DFT results

Calculations on a lead atom occupying a molybdenum lattice site (Pb_Mo) in MoPd6Al (space group P4/mmm) (substituted fraction x = 1/4) with DFT-PBEsol yield a substitution energy E_sub of -0.88 eV.
With DFT-PBEsol, we obtain for a hafnium atom occupying a titanium lattice site (Hf_Ti) (next to 12 Nb and 2 Ti) in Ti3Nb13 (space group Amm2) (substituted fraction x = 1/6) a substitution energy E_sub of 0.14 eV.
Calculations on I substituting for Se (site 3 of 5) in Hf3Ti2Se10 (space group P-3m1) (1 in 30) with r²SCAN+D3(BJ)-ATM (remark: doubtful: it includes the strain energy of another functional's geometry) yield a substitution energy E_sub of 0.56 eV.
With PET-OMat-S+D3(BJ) (machine-learned potential), we obtain for a zinc atom occupying a magnesium lattice site (Zn_Mg) in Li2MgCl4 (space group Cmmm) (substituted fraction x = 1/4) a substitution energy E_sub of 2.44 eV.